Calculated properties

unsupported 3-cation-layer (001) slab cleaved from ferroelectric o-Hf0.5Zr0.5O2 (Pca21), polar axis c, Hf and Zr in alternate planes, with 1 × (F⁻ added on the positive face and O replaced by F on the negative face) per 26 Å² cell
functional: HSE06 on r2SCAN+rVV10 geometries
remark: not checked against measurements; the k-mesh can miss a band edge
electron affinity (from the bulk band edge, polarization's positive face): 1.81 eV
electron affinity (from the bulk band edge, polarization's negative face): 3.19 eV